First-principles data

Crystal, Symmetry, Method, net magnetization [μB/atom]
MnIr3, Pm-3m, DFT-LDA, 0.44
ReKCl5F, I4mm, DFT (r2SCAN), 0.25
Co2FeMnAs2, Pmc21, DFT (r2SCAN), 1.17
Pt4NiCo2Mn, Fmm2, DFT (PBEsol), 1.18